Computed values

Compound & System & Method & Remark & Result \\
\hline
free-standing rhombohedral (R3) HfO$_2$(111) slab with 3 cation layers & indices referred to a 5.1 × 5.1 × 5.1 Å cell, clean surfaces, faces labeled by the as-cut polarization & r2SCAN+rVV10 & this method missed its lab check; the film left that phase as it relaxed, and what it became depends on the search & cation interlayer relaxation Δd_1,2 vs. bulk (counted from the P+ surface) -4.0 %; cation interlayer relaxation Δd_2,3 vs. bulk (counted from the P+ surface) -4.0 % \\
T-phase (P42/nmc) ZrO$_2$ (101) film with 5 layers of metal ions and vacuum on both sides & planes indexed using lattice constants 3.6, 3.6, 5.2 Å, after adsorption of 4 HF on each face of the 45 Å² cell & r2SCAN+rVV10 & not checked against measurements & percentage change from bulk in the separation of cation layers 1 and 2 (labelled from the surface inwards, mean of upper and lower faces) 0.4 %; percentage change from bulk in the separation of cation layers 2 and 3 (labelled from the surface inwards, mean of upper and lower faces) 0.4 % \\
free-standing Hf$_{0.5}$Zr$_{0.5}$O$_2$ slab (parent phase: polar orthorhombic Pca21, orientation: (111), cation layers: 5) & polar c axis, alternating Hf/Zr planes, Cl⁻ and H⁺ added to the positive and negative faces respectively, 1 of each per 45 Å² surface cell & r2SCAN+rVV10 & not checked against measurements & cation interlayer relaxation Δd_1,2 vs. bulk (counted from the P+ surface) 0.1 %; cation interlayer relaxation Δd_2,3 vs. bulk (counted from the P+ surface) -0.2 %; cation interlayer relaxation Δd_3,4 vs. bulk (counted from the P+ surface) 0.1 %; cation interlayer relaxation Δd_4,5 vs. bulk (counted from the P+ surface) -0.4 % \\